Simulation summary

[DFT-r2SCAN] VMnCoIr (Pmmm): size of the Mn NMR quadrupolar coupling C_Q = 8.59 MHz, highest-frequency Mn NQR line = 2.28 MHz